DFT results

[HSEsol] ordered W0.5Mo0.5Al (space group Pm, No. 6) (remark: doubtful): average band velocity magnitude at E_F = 5.695 10⁵ m/s
[DFT (r2SCAN)] Ta2WRu (space group Fm-3m, No. 225): average band velocity magnitude at E_F = 4.726 10⁵ m/s, G_VRH = 128.1 GPa, VRH Young's modulus = 331.3 GPa, second-order elastic constant C11 = 495.5 GPa, second-order elastic constant C12 = 153.5 GPa, second-order elastic constant C44 = 105.4 GPa
[r²SCAN+rVV10] B2 MnPd, under biaxial strain of +1% in the (110) plane (remark: not the ground state; doubtful): average band velocity magnitude at E_F = 5.498 10⁵ m/s
[DFT (r2SCAN)] SrPb2Bi (space group P4/mmm, No. 123) (remark: doubtful): average band velocity magnitude at E_F = 6.352 10⁵ m/s
[optB88-vdW] CuZn2Si (space group Pmm2, No. 25), cell parameters taken from CuZn2Al (remark: doubtful): average band velocity magnitude at E_F = 8.532 10⁵ m/s
[hybrid DFT (HSE06)] SnAuAgIn (space group I-4m2) (remark: doubtful): average band velocity magnitude at E_F = 11.52 10⁵ m/s
[vdW-DF3-opt1] gallium(III) arsenide (space group P6_3/mmc, No. 194) (remark: doubtful): average band velocity magnitude at E_F = 8.322 10⁵ m/s
[WC] PtCoO2 (space group R-3m): average band velocity magnitude at E_F = 6.064 10⁵ m/s
[HSE03] zirconium monosulfide (space group P4/nmm, No. 129) (remark: doubtful): average band velocity magnitude at E_F = 4.866 10⁵ m/s
[DFT-LDA] InGa (space group P4/mmm), on the lattice of InSn (remark: doubtful): average band velocity magnitude at E_F = 12.43 10⁵ m/s
[DFT (PBEsol)] CaMgCu (space group I4mm, No. 107): average band velocity magnitude at E_F = 5.176 10⁵ m/s, G_VRH = 23.73 GPa, VRH Young's modulus = 59.69 GPa, second-order elastic constant C11 = 69.57 GPa, second-order elastic constant C12 = 27.95 GPa, second-order elastic constant C13 = 29.80 GPa
[DFT (r2SCAN)] Ba2SrNa (space group F-43m, No. 216), cell parameters taken from Ba2SrCa (remark: doubtful): average band velocity magnitude at E_F = 2.500 10⁵ m/s
[DFT (PBEsol)] HfCd (space group P4/nmm, No. 129) (remark: doubtful): average band velocity magnitude at E_F = 4.103 10⁵ m/s
[DFT (r2SCAN)] L12 Ni3Ge (space group Pm-3m), -1.5% biaxial strain in the (111) plane: average band velocity magnitude at E_F = 1.555 10⁵ m/s, strain energy per atom = 6.805 meV atom⁻¹, average in-plane stress (tensile positive) = -6.814 GPa
[rev-vdW-DF2] InSnSb (space group P3m1), -0.75% uniaxial strain along [0001] (remark: doubtful): average band velocity magnitude at E_F = 8.041 10⁵ m/s
[DFT-LDA] indium monobismuthide (space group P4/nmm, No. 129), under biaxial strain of +2.4% in the (001) plane: average band velocity magnitude at E_F = 6.731 10⁵ m/s, average in-plane stress (tensile positive) = 1.266 GPa
[vdW-DF-cx] Ti3Sn (space group Pm-3m, No. 221), uniaxial [111] strain of +1%, laterally clamped (remark: doubtful): average band velocity magnitude at E_F = 1.873 10⁵ m/s
[DFT (r2SCAN)] Pd3Cd (space group Pm-3m) (remark: doubtful): average band velocity magnitude at E_F = 3.431 10⁵ m/s
[hybrid DFT (HSE06)] WTa (space group Fd-3m), on the lattice of WMo (remark: doubtful): average band velocity magnitude at E_F = 8.085 10⁵ m/s
[DFT (r2SCAN)] MgCuInSn (space group P3m1) (remark: doubtful): average band velocity magnitude at E_F = 9.455 10⁵ m/s
[hybrid DFT (HSE06)] TaHfMoRh (space group P4mm), on the lattice of TaNbMoRh (remark: doubtful): average band velocity magnitude at E_F = 3.641 10⁵ m/s
[DFT (r2SCAN)] CaLaZnCu (space group P3m1) (remark: doubtful): average band velocity magnitude at E_F = 2.526 10⁵ m/s, bare in-plane plasma frequency ω_p,ab = 1.847 eV
[DFT-LDA] CaSn2Sb (space group P4/mmm), -1.5% biaxial strain in the (001) plane (remark: doubtful): average band velocity magnitude at E_F = 7.706 10⁵ m/s, strain energy per atom = 3.685 meV atom⁻¹
[DFT (r2SCAN)] NiAs-type titanium(II) sulfide, under biaxial strain of -2.4% in the (10-10) plane: average band velocity magnitude at E_F = 2.941 10⁵ m/s, strain energy per atom = 13.87 meV atom⁻¹, average in-plane stress (tensile positive) = -6.675 GPa
[DFT-LDA] CaIn3 (space group Pm-3m, No. 221) (remark: doubtful): average band velocity magnitude at E_F = 9.456 10⁵ m/s
[hybrid DFT (HSE06)] hafnium monosilicide (space group Cmcm, No. 63) (remark: doubtful): average band velocity magnitude at E_F = 5.987 10⁵ m/s
[SCAN] WC (space group Fm-3m) (remark: doubtful): average band velocity magnitude at E_F = 7.820 10⁵ m/s
[DFT (r2SCAN)] ordered Ba0.5Ca0.5 (space group Fd-3m, No. 227), cell parameters taken from BaSr (remark: doubtful): average band velocity magnitude at E_F = 2.409 10⁵ m/s
[DFT (r2SCAN)] SrCu (space group R-3m, No. 166) (remark: doubtful): average band velocity magnitude at E_F = 4.668 10⁵ m/s
[hybrid DFT (HSE06)] AuZn2Ga (space group P4/mmm, No. 123) (remark: doubtful): average band velocity magnitude at E_F = 11.86 10⁵ m/s
[DFT (PBEsol)] ZnZr3 (space group Pmm2): average band velocity magnitude at E_F = 2.336 10⁵ m/s, ħω_p (directional average) = 3.368 eV, direction-averaged resistivity scaling figure of merit (ρ_0λ) = 13.45 10⁻¹⁶ Ω m²
[revTPSS] L12 trititanium aluminide (space group Pm-3m, No. 221) (remark: doubtful): average band velocity magnitude at E_F = 1.762 10⁵ m/s